Computed values

At the harmonic transition-state theory on optB88-vdW//rev-vdW-DF2 level, the reaction CH3CH2I* → C2H5* + I* on Ru(0001) precovered with 1.3 DMBD per nm² (1.59 nm² cell, dmbd: 2,3-dimethylbutadiene) (remark: the same calculation in rev-vdW-DF2 missed its lab check on clean surfaces' barriers; further bonds break past the saddle) shows a log10(k_f/s⁻¹) at 200 °C of 11.9, a log10(k_f/s⁻¹) at 300 °C of 12.1, a log10(k_f/s⁻¹) at 400 °C of 12.2 and a log10 of the reverse reaction rate per site in s⁻¹ at unit coverages and 300 °C of 0.2.
According to harmonic transition-state theory on r2SCAN+rVV10//rev-vdW-DF2, the reaction RuO3(OH)* → RuO4* + H* on Al/Ru-terminated RuAl(110) (remark: the same calculation in rev-vdW-DF2 missed its lab check on barriers; the slab's lower magnetic state isn't used) has a log10(k_f/s⁻¹) at 200 °C of 4.4, a log10(k_f/s⁻¹) at 300 °C of 5.9, a log10(k_f/s⁻¹) at 400 °C of 6.9 and a log10 of the reverse reaction rate per site in s⁻¹ at unit coverages and 300 °C of -1.1.
According to harmonic transition-state theory on r2SCAN+rVV10//rev-vdW-DF2, the reaction Ni(tmeda)Cl2* → Ni(CH3N(CH3)CH2CHN(CH3)CH3)Cl2* + H* on Ni/Si-terminated NiSi(010) (axes b < a < c) (tmeda: tetramethylethylenediamine) (remark: the same calculation in rev-vdW-DF2 missed its lab check on barriers; the surface itself rearranges; may be bound too weakly, as this method favours another spin; the path may rise further; a lower path, on which other bonds change too, may exist; it probably has a faster way to split; only an estimate, as no saddle converged; further bonds break past the saddle) has a log10(k_f/s⁻¹) at 200 °C of -2.4, a log10(k_f/s⁻¹) at 300 °C of 0.3, a log10(k_f/s⁻¹) at 400 °C of 2.2, a log10 of the reverse reaction rate per site in s⁻¹ at unit coverages and 300 °C of -4.6 and a log10 of the reaction probability per gas-surface collision at 300 °C of 0.0.
According to harmonic transition-state theory on rev-vdW-DF2, the reaction Rh(acac)(cod)* → Rh(cod)* + acac* on Rh(211) precovered with 5.6 CH3 per nm² (1.78 nm² cell, acac: acetylacetonate, cod: 1,5-cyclooctadiene) (remark: this method missed its lab check on clean surfaces' barriers; the barrier may be too high, as the path starts above the reactants' lowest state; DFT didn't follow the whole path; may be too fast, as any rise to the separated fragments isn't counted) has a log10(k_f/s⁻¹) at 200 °C of 10.0, a log10(k_f/s⁻¹) at 300 °C of 10.7, a log10(k_f/s⁻¹) at 400 °C of 11.1 and a log10 of the reactive sticking coefficient at 300 °C, neglecting site blocking by the layer of -0.6.
At the harmonic transition-state theory on r2SCAN+rVV10//rev-vdW-DF2 level, the elementary step HCOOH* → CHOH* + O* on Mo(321) precovered with 2.4 cyclopentadienyl groups per nm² (1.67 nm² cell) (remark: the same calculation in rev-vdW-DF2 missed its lab check on clean surfaces' barriers; the layer has a lower arrangement that the search missed) shows a log10(k_f/s⁻¹) at 200 °C of 9.9, a log10(k_f/s⁻¹) at 300 °C of 10.4, a log10(k_f/s⁻¹) at 400 °C of 10.8 and a log10 of the reverse reaction rate per site in s⁻¹ at unit coverages and 300 °C of -0.8.
At the harmonic transition-state theory on RPBE//rev-vdW-DF2 level, dissociation of adsorbed SiI2N(CH3)2 into adsorbed N(CH3)2 and SiI2 on the (110) surface of tetragonal MoSi2, Mo/Si-terminated (remark: an adsorbate has partly split; the barrier may be far too high, as the path may not begin at the reactant's lowest pose) shows a log10(k_f/s⁻¹) at 200 °C of -3.4, a log10(k_f/s⁻¹) at 300 °C of -0.7 and a log10(k_f/s⁻¹) at 400 °C of 1.3.
According to harmonic transition-state theory on r2SCAN+rVV10//rev-vdW-DF2, the reaction AlH(Me-amd)* → Al(Me-amd)* + H* on Al-terminated Ni2Al3(10-11) (Me-amd: N,N'-dimethylacetamidinate) (remark: the same calculation in rev-vdW-DF2 missed its lab check on barriers) has a log10(k_f/s⁻¹) at 200 °C of 2.0, a log10(k_f/s⁻¹) at 300 °C of 3.9, a log10(k_f/s⁻¹) at 400 °C of 5.3 and a log10 of the reverse reaction rate per site in s⁻¹ at unit coverages and 300 °C of 5.1.
According to harmonic transition-state theory on r2SCAN+rVV10//rev-vdW-DF2, Al(CH2CHCH2)Cl2* dissociation to AlCl2* + CH2CHCH2* on NiAl(100)-Al (remark: the same calculation in rev-vdW-DF2 missed its lab check on barriers) has a log10(k_f/s⁻¹) at 200 °C of 10.1, a log10(k_f/s⁻¹) at 300 °C of 10.6, a log10(k_f/s⁻¹) at 400 °C of 10.9, a log10 of the reverse reaction rate per site in s⁻¹ at unit coverages and 300 °C of 8.3 and a log10 of the reaction probability per gas-surface collision at 300 °C of 0.0.
According to harmonic transition-state theory on r2SCAN+rVV10//rev-vdW-DF2, HCOO* → CO2* + H* on Ir(100) (remark: the same calculation in rev-vdW-DF2 missed its lab check on barriers) has a log10(k_f/s⁻¹) at 200 °C of 5.8, a log10(k_f/s⁻¹) at 300 °C of 7.0, a log10(k_f/s⁻¹) at 400 °C of 7.8 and a log10 of the reverse reaction rate per site in s⁻¹ at unit coverages and 300 °C of 5.2.
According to harmonic transition-state theory on RPBE//rev-vdW-DF2, Cu(CH3C(CH2)CH3)* → Cu* + CH3C(CH2)CH3* on the Al/Cu-terminated θ-CuAl2(101) surface has a log10(k_f/s⁻¹) at 200 °C of 5.4, a log10(k_f/s⁻¹) at 300 °C of 6.6, a log10(k_f/s⁻¹) at 400 °C of 7.4 and a log10 of the reverse reaction rate per site in s⁻¹ at unit coverages and 300 °C of 6.8.
At the harmonic transition-state theory on rev-vdW-DF2 level, the reaction CoCp(CO)2* → CoCp(CO)* + CO* on Si-terminated CoSi2(111) precovered with 6.1 Co per nm² (1.49 nm² cell) (remark: this method missed its lab check on clean surfaces' barriers; an adsorbed state may be short-lived; it may split as it lands; may be too fast, as any rise to the separated fragments isn't counted) shows a log10(k_f/s⁻¹) at 200 °C of 10.9, a log10(k_f/s⁻¹) at 300 °C of 11.3 and a log10(k_f/s⁻¹) at 400 °C of 11.6.
According to harmonic transition-state theory on r2SCAN+rVV10//rev-vdW-DF2, the reaction Zr(MeCp)* → Zr* + (MeCp)* on Al-terminated D023-ZrAl3(110) (remark: the same calculation in rev-vdW-DF2 missed its lab check on barriers) has a log10(k_f/s⁻¹) at 200 °C of -12.8, a log10(k_f/s⁻¹) at 300 °C of -8.5, a log10(k_f/s⁻¹) at 400 °C of -5.4 and a log10 of the reverse reaction rate per site in s⁻¹ at unit coverages and 300 °C of 8.8.